DFT results

Within PBEsol+DMFT, CuAu-I-type MnPd (+0.5% biaxial strain in the (001) plane) is found to have a theoretical E_g of 0.0 eV.

Within TM, tetragonal AlAsS₄ (space group I-4) is found to have a theoretical E_g of 1.7 eV.

monoclinic ordered Cd₀.₂₅Hg₀.₂₅Zn₀.₅Te₀.₂₅Se₀.₇₅ (space group Cm) was studied in HSE, where its theoretical E_g equals 1.1 eV.

beta-BaHfO₈P₂ was studied in HSE12, where its theoretical E_g equals 6.8 eV.

Within HSE06+D3(BJ), Sb2Se2Te (space group R-3m) (-3% uniaxial strain along [0001]) is found to have a theoretical E_g of 0.4 eV.

Ag2PdS2 (space group Cmc21) was studied in HSEsol, where its theoretical E_g equals 1.0 eV.

tetragonal ordered Mg₀.₄Cd₀.₆Se (space group I-4m2) (+1% biaxial strain in the (001) plane) was studied in DD-r2SCANH, where its theoretical E_g equals 2.8 eV.

YCuSnSe2S (space group Cc) (-1.2% biaxial strain in the (100) plane) was studied in HSE, where its theoretical E_g equals 2.0 eV.